Calculated properties

An H atom (neighbours In at 1.88 Å (which has 4 O), In at 2.01 Å (5 O), In at 2.15 Å (5 O); nearest O at 2.45 and 2.54 Å) at an O vacancy with one H 3.5 Å away (charge 0; as H on metal; the missing O was bonded to 3 In; the metals nearest to the vacant site are In at 2.0 Å, In at 2.3 Å, In at 2.5 Å, In at 2.8 Å and Zn at 3.4 Å) in amorphous In-Ga-Zn oxide (In:Ga:Zn = 5:1:6) was studied in DFT-r2SCAN (remark: a learned potential made the glass; it may ionize in a larger cell; this form is never the stable one in HSE06), where its s-channel spin population in the atom's projector augmented-wave sphere equals 0.006 electrons.
N on O's site next to O on N's site in Si2N2O (Cmc21) (charge -1, spin 1/2, about C1 symmetry, nucleus: N with 3 Si at 1.72 to 1.75 Å, 1.75 Å from the atom with the most spin, the lower in isotropic coupling's size of 2 such) was studied in PBEsol on HSE06 geometries (remark: this charge is never the stable one), where its ¹⁴N isotropic hyperfine coupling constant equals 24.6 MHz, its ¹⁴N anisotropic hyperfine constant b (A∥ = a + 2b) equals 2.69 MHz, its ¹⁴N nuclear quadrupole coupling constant equals -2.00 MHz and its Voronoi spin population of the atom equals 0.060 electrons.
Within HISS, the Ca_Ga defect near the Al<sub>2</sub>O<sub>3</sub>-on-GaN(0001) interface (3.3 Å deep in GaN, interface 1, Ga-face (0001) GaN/Al<sub>2</sub>O<sub>3</sub>) (remark: one site in one model; involves a charge at which the stack's own anions bond to each other; the same calculation in HSE06 missed its lab check) is found to have an ε(+1/-1) − E<sub>VBM</sub>, GaN of 1.13 eV.
interstitial H near the interface of SiO<sub>2</sub> on Si<sub>0.75</sub>Ge<sub>0.25</sub>(110) strained to Si (9.5 Å into the Si<sub>0.75</sub>Ge<sub>0.25</sub> from interface 2, 2 Si neighbours at charge +1, 1 Si at charge -1) was studied in DFT-HSE06 (remark: one site in one model; this method missed its lab check; includes rebonding), where its mass-weighted displacement ΔQ between charge states +1 and -1 equals 5.7 amu^½ Å.
S on C's site next to S on C's site in C (Fd-3m) (charge -1, spin 1/2, about Cs symmetry, nucleus: C with 4 C at 1.54 to 1.56 Å, 3.97 Å from the atom with the most spin) was studied in DD-PBE0 on HSE06 geometries, where its ¹³C isotropic hyperfine parameter a<sub>iso</sub> equals 21.3 MHz, its axial component b of the carbon-13 hyperfine tensor (A∥ = a + 2b) equals 1.82 MHz and its Voronoi spin population of the atom equals 0.015 electrons.
Within RPBE on r²SCAN geometries, Li migration by the vacancy mechanism in RhAl (Pm-3m) (on Al's site, paired with a vacancy of Al) (remark: not checked against measurements; may not be converged with the cell's size) is found to have a solute–vacancy binding energy (positive = attractive) of -0.18 eV.
Within DFT-HSE06, an O substitutional on N adjacent to a Zr substitutional on Al in aluminum nitride (AlN) (charge -1, spin 1/2, about Cs symmetry, nucleus: Zr with 1 O at 2.11 Å and 4 N at 2.11 to 2.80 Å, part of the defect and with the most spin) (remark: hardly checked against measurements for such a metal; much of the isotropic part may be the PAW potential's error; the isotropic part is numerically unsure by about 3 MHz; the orbital term is left out, and may be large; the isotropic part lacks core polarization) is found to have an a<sub>iso</sub>(⁹¹Zr) of 28.7 MHz.
A Zr substitutional on Hf adjacent to the H interstitial in monoclinic HfO<sub>2</sub> (P2<sub>1</sub>/c, no. 14) (charge 0, spin 1/2, about C1 symmetry, nucleus: Hf with 7 O at 2.05 to 2.25 Å, 3.34 Å from the atom with the most spin) was studied in DFT-HSE06 (remark: hardly checked against measurements for such a metal; this charge is never the stable one; the isotropic part lacks core polarization), where its ¹⁷⁷Hf HFC principal value A<sub>ii</sub> (lowest in magnitude) equals 13.2 MHz, its ¹⁷⁷Hf A-tensor eigenvalue of intermediate magnitude equals 14.7 MHz and its principal component of A(¹⁷⁷Hf) with the largest absolute value equals 14.9 MHz.
C on O's site in a stack of amorphous HfO2 and amorphous SiO2 between TiN(001) electrodes with 1.7 more O per nm² (in the electrode's outer plane at interface 2 (with the amorphous SiO2), at a site bonded to 1 Si + 1 Ti, 8.6×10¹³ per cm²) was studied in LAK (remark: one site in one model; the defect moves or rebonds away from this site; includes a wider rearrangement of the stack; not checked against measurements), where its formation energy at the electrode Fermi level, referenced to graphite and molecular O<sub>2</sub> equals 6.75 eV.
Within LAK ΔSCF on r²SCAN geometries, a Ga atom (neighbours O at 1.83, 1.84 and 1.86 Å; H at 1.60 Å; nearest metal Zn at 2.89 Å; 1.6 Å from the defect) at an O vacancy holding one H (charge +1; as H on metal; the missing O was bonded to 1 Ga and 3 Zn; nearest metals Ga at 1.8 Å, Zn at 2.0 Å, Zn at 2.5 Å, Zn at 2.7 Å and Ga at 3.2 Å) in amorphous ternary oxide containing gallium and zinc in a mole ratio of 1 to 5 (remark: not checked against measurements; a learned potential made the glass; without the cell's charged background, about 0.2 eV higher per unit of positive charge) is found to have an E<sub>B</sub>(Ga 2p) − ⟨E<sub>B</sub>(Ga 2p, defect-free film)⟩ of 0.43 eV.
Within dielectric-dependent r²SCAN hybrid on r²SCAN geometries, Li_i at the 30° Ga-core Shockley partial in cubic gallium phosphide (GaP) (F-43m, no. 216) (Burgers vector 1/6⟨112⟩, line along ⟨110⟩, glide plane (111), core structure: glide set, with its core atoms paired along the line, one defect per 15.4 Å of line) (remark: the same calculation in r2SCAN missed its lab check in Si; includes the potential of a charged line, which depends on the cell) is found to have a binding energy to the dislocation in charge state +1 (positive = attractive) of 0.78 eV.
An O atom (bonded to 2 Ga and 2 Zn at 1.84 to 2.18 Å) in a-InGaZnO (In:Ga:Zn = 3:2:1) (quenched structure 7, no defects) was studied in DFT-r2SCAN (remark: such values missed their lab check; a learned potential made the glass), where its nuclear quadrupole coupling constant C_Q of ¹⁷O equals 3.17 MHz and its asymmetry η<sub>Q</sub> of the quadrupole coupling tensor equals 0.81.
AlBr<sub>2</sub>Cl* → AlBr<sub>2</sub>* + Cl* over the clean Al-terminated D023-ZrAl<sub>3</sub>(110) surface was studied in rev-vdW-DF2 (remark: this method puts whole depositions too far uphill), where its surface reaction energy ΔE, each adsorbate in its own cell equals -0.07 eV.
gaseous InH2(NMe2) (name: (dimethylamido)dihydridoindium) was studied in G0W0@ωB97X-D3(BJ)//ωB97X-D3(BJ), where its binding energy of occupied level 1 counted down from the HOMO, degenerate levels counted once equals 8.1 eV.
Within DFT-r2SCAN, interstitial-type H defect near the boundary of non-crystalline Al<sub>2</sub>O<sub>3</sub> on non-crystalline SiO<sub>2</sub> (on the a-SiO<sub>2</sub> side, 4.3 Å from interface 2, bonds: 1 O at charge +1, 1 Si at charge -1, Fermi level at the valence band maximum of a-Al<sub>2</sub>O<sub>3</sub>, chemical potential from H<sub>2</sub> molecules) (remark: one site in one model; its depth differs with its charge; not checked against measurements) is found to have an E<sub>f</sub> (q = +1) of -1.74 eV.
An O atom (bonded to 3 Ga; 3.90 Å from the defect) at an O vacancy (charge +2; the missing O was bonded to 3 Ga; nearest metals Ga at 2.7 Å, Ga at 2.7 Å, Ga at 3.3 Å, Zn at 3.3 Å and Ga at 3.3 Å) in amorphous ternary oxide containing gallium and zinc in a mole ratio of 2 to 1 was studied in HSE06 on r²SCAN geometries (remark: such values missed their lab check; a learned potential made the glass), where its nuclear quadrupole coupling constant C_Q of ¹⁷O equals 5.97 MHz.
Within HSE06 ΔSCF on r²SCAN+rVV10 geometries, a C atom (bonded to H and 2 O, and to O of the surface) of intact adsorbed HCOOH on hydroxylated (111)-oriented slab of bixbyite In<sub>2</sub>O<sub>3</sub> with 3.4 bridged OH groups per nm² (adsorbed at a surface density of 0.56 × 10¹⁴ per cm²) (remark: not checked against measurements; at best metastable, as a reacted form is lower) is found to have a C 1s core-electron binding energy shift (ΔCEBE) from C attached to H and 2 O in gaseous HCOOH of -2.92 eV.
A surface O atom (bonded to Si, and to Al of the adsorbate; 0.3 Å below the adsorbate-free surface's top heavy atom) beside the adsorbed product of the step O-AlMe2* + N2O → O-AlMe(OMe)* + N2 (earlier: AlMe3 monomer binds at O-H and loses Me as CH4) on α-cristobalite SiO<sub>2</sub> (101) with silanol number α<sub>OH</sub> = 4.9 nm⁻² (single silanols) (adsorbed at a surface density of 0.61 × 10¹⁴ per cm²) was studied in r²SCAN+rVV10 (remark: the product may have lower forms), where its O–Si bond length equals 1.59 Å and its r(O_surf–Al_ads) equals 1.73 Å.
Within r²SCAN ΔSCF on r²SCAN+rVV10 geometries, a C atom (bonded to O and Co, and to Cu of the surface; one of 4 alike) of intact adsorbed dicobalt hexacarbonyl tert-butylacetylene on adsorbate-free Cu(111) (adsorbed at a surface density of 0.67 × 10¹⁴ per cm²) (remark: not checked against measurements; partly dissociated, with a bond stretched by over 18%) is found to have a core-level C 1s binding-energy shift (relative to C bonded to O and Co in gaseous CCTBA, a mean over 6 such atoms, after adding the adsorbate-free surface's work function) of -2.48 eV, an initial-state part of the C 1s shift (relative to C bonded to O and Co in gaseous CCTBA, a mean over 6 such atoms, after adding the adsorbate-free surface's work function) of 0.14 eV and a final-state (screening) part of the C 1s shift (relative to C bonded to O and Co in gaseous CCTBA, a mean over 6 such atoms, after adding the adsorbate-free surface's work function) of -2.62 eV.
A Ga atom (bonded to 4 O at 1.91 to 2.08 Å and 1 N at 2.04 Å; bonded to the added N; 1.0 Å into the amorphous In3GaZn2O8 from the interface) at an O vacancy with added N (charge +1; 0.1 Å into the amorphous In3GaZn2O8 from the interface) in a stack of amorphous Al2O3 on amorphous In3GaZn2O8 was studied in HSE06 ΔSCF (remark: atoms' shifts narrowly missed their lab check; one small model of the interface), where its Ga 2p core-level shift relative to the same atom in the defect-free structure equals 0.19 eV.
the SiH<sub>2</sub>CH<sub>3</sub> adsorbate on Pt(111) was studied in rev-vdW-DF2, where its Bader charge on the adsorbate (net) equals 0.59 e, its work function shift on adsorption at 1 adsorbate per 1.29 nm² equals -0.31 eV and its highest harmonic wavenumber of the adsorbate equals 3016 cm^-1.
Within r²SCAN+rVV10, CO on the bare Si(111) (2×2) adatom–rest-atom surface (non-dissociative adsorption, θ = 0.65 nm⁻²) (remark: this method missed its lab check; at best metastable, as a reacted form is lower in r2SCAN+rVV10) is found to have an adsorption energy, defined as E(adsorbate/surface) − E(surface) − E(free adsorbate) of -0.24 eV.
The reaction Zr(NEtMe)4 → Zr(NEtMe)3* + NEtMe* (dissociative adsorption) on bare α-Al2O3(0001) (periodic cell with a 1.37 nm² cross section) was studied in r²SCAN+rVV10, where its E<sub>HOMO</sub> − E<sub>vac</sub> of the slab before the reaction step equals -6.70 eV, its E<sub>LUMO</sub> of the slab vs. vacuum (before the step) equals -1.34 eV and its out-of-plane dipole moment change per cell from the starting surface to the transition state (outward positive) equals 0.52 e Å.
OOH adsorbed on the (111) face of iridium with an existing adlayer of 1.9 EtCp/nm² (simulation cell of 1.61 nm² in the surface plane) was studied in optB88-vdW//rev-vdW-DF2 (remark: the same calculation in rev-vdW-DF2 missed its lab check on clean surfaces; an adsorbed state may be short-lived), where its formation energy (reference species: H<sub>2</sub>O(g), H<sub>2</sub>(g)) equals 2.88 eV.
Within DFT-HSE06, a vacant In site close to the coherent, pseudomorphic In<sub>0.5</sub>Ga<sub>0.5</sub>As/InP(001) interface (6.7 Å into the InP from interface 1, site bonded to 4 P) (remark: one site in one model; the defect moves or rebonds away from this site) is found to have a net spin moment of the cell at charge +1 of 0.00 Bohr magnetons and a shortest P-P distance across the vacancy in charge state +1 of 2.25 Å.
the forward reaction of the aqueous equilibrium NH<sub>2</sub>OH + [SiH<sub>2</sub>(OH)(BH<sub>3</sub>)]⁻ ⇌ SiH<sub>2</sub>(OH)(ONH<sub>2</sub>) + [BH<sub>4</sub>]⁻ (non-ionized species at 1 mol·L⁻¹ in pure water, solvent not modeled explicitly) was studied in ωB97M-V/SMD//B3LYP-D4 (remark: checked against only a few measurements; continuum solvation is poor at so high a charge), where its ΔG of reaction (25 °C) equals -90.3 kJ/mol and its electronic reaction energy equals -90.7 kJ/mol.
Within r²SCAN+rVV10, Sr/Zr co-substituted wurtzite AlN with cation-site fractions of 8.33% Sr and 8.33% Zr (zero stress, single Al<sub>40</sub>Sr<sub>4</sub>Zr<sub>4</sub>N<sub>48</sub> SQS, lowest-energy unconstrained switching path found, 48 f.u. reversed) is found to have a V‡ per cation site of 23.16 Å³, a c/a ratio at the saddle point of 1.579 and a calculated band gap (at the transition state) of 2.33 eV.
Within PBEsol ΔSCF on r²SCAN+rVV10 geometries, an O atom (in C5H7O2; bonded to C, and to Zn of the surface; one of 2 alike) of reacted acetylacetone (enol) (split into C5H7O2 (on Zn) and H (on O)) on wurtzite (B4) ZnO with a bare (10-10) surface (adsorbed at a surface density of 0.75 × 10¹⁴ per cm²) (remark: other products may be lower) is found to have a BE(O 1s) relative to E<sub>vac</sub> of the surface prior to adsorption (single-line experimental calibration) of 536.92 eV and an E<sub>B</sub>(O 1s) − E<sub>B</sub>(substrate O 1s) of 1.31 eV.
polar orthorhombic (Pca21) Hf0.5Zr0.5O2 with Sc on 3.12% of the cation sites and H on 1.56% of the anion sites (stress-free, one quasi-random Zr16Hf15ScO63H cell, uniform polarization reversal with the polar and spacer layers swapping roles) was studied in r²SCAN+rVV10, where its mean anion travel with respect to the cation sublattice equals 0.570 Å and its Z* of an anion averaged over its travel equals -1.94 e.
Within r²SCAN+rVV10, a free-standing (10-11) film of hexagonal La<sub>2</sub>O<sub>3</sub>, space group P-3m1, 6 cation layers thick (3.9 × 3.9 × 6.1 Å cell setting, 2×1 lateral supercell, uptake of 3 H<sub>2</sub>O per 55 Å² of each surface) (remark: not checked against measurements) is found to have a longitudinal surface stress along the 7.86 Å edge of the surface cell (negative if compressive) of 0.80 N/m, a surface stress σ<sub>s</sub> perpendicular to the 7.86 Å cell vector (negative if compressive) of -0.13 N/m and an absolute shear surface stress along the 7.86 Å lattice vector of 0.04 N/m.
A Mg substitutional on Zr adjacent to a N substitutional on O in m-ZrO<sub>2</sub> (charge +2, spin 1/2, on the O site with 3 Zr at a mean 2.09 Å, about C1 symmetry, nucleus: Zr with 7 O at 2.05 to 2.29 Å, 3.09 Å from the atom with the most spin) was studied in DD-PBE0 on HSE06 geometries, where its quadrupolar coupling constant of ⁹¹Zr equals 16.6 MHz and its Voronoi spin population of the atom equals 0.012 electrons.
S-covered Ag(111) at a coverage of 6.9 S atoms/nm², starting from the clean surface (lateral cell area of 0.86 nm²) was studied in r²SCAN+rVV10 (remark: a rebuilt layer, which a real surface needn't reach; this method missed its lab check on level shifts), where its electronic work function equals 4.96 eV and its change in work function from the unmodified surface equals 0.45 eV.